DFT results

Task: estimate the r²SCAN result for alpha-Cu$_2$BaSe$_2$.
Answer: E$_f$ -1.05 eV atom⁻¹

Task: estimate the r²SCAN result for K2Sb3Te6 [C2/m].
Answer: r2SCAN electron-phonon resistivity at 300 K in the lowest-resistivity direction 70.13 micro-ohm cm

Q: What does HSE give for SrCeO3 [Pnma]?
A: The calculated band gap E$_g$ is 4.29 eV.

Q: What does r2SCAN+rVV10 give for Y$_3$S$_4$ [C2/m]?
A: The K$_0$ is 78 GPa.